DFT results

r²SCAN molecular dynamics predicts that the recoil ejection of W from the surface of initially bare W(110), then modified (added O: 7.1 per nm²) (kick along the outward normal to the W atom, which has 10 W-W and 2 W-O bonds to the surface and lies 1.15 Å below the highest atom, 0.85 nm² cell at 0 K, one trajectory after a recoil of 14.09 eV) has an upward displacement of the W atom at 14.88 fs of 0.56 Å, an upward displacement of the W atom at 28.01 fs of 1.00 Å, an upward displacement of the W atom at 45.08 fs of 1.54 Å, an upward displacement of the W atom at 63.06 fs of 2.05 Å, an upward displacement of the W atom at 81.06 fs of 2.51 Å and an upward displacement of the W atom at 105.05 fs of 3.00 Å.